compound  system  theory  remark  core-level Hf 4f7/2 binding-energy shift (relative to the substrate's own line) [eV]
aminated monoclinic HfO2(001), with 3.8 bridging NH2 and 3.8 bridging OH per nm²  surface Hf atom (bonded to 6 O and N, and to F of the adsorbate; 1.6 Å below the adsorbate-free surface's top heavy atom) beside intact adsorbed MoF6, coverage 0.95 per nm²  HSE06 ΔSCF on r²SCAN+rVV10 geometries  its lab check passed, but had no case like this; the surface is metastable, as it has a lower form; at best metastable, as a reacted form is lower; less sure for a transition metal in a compound  0.45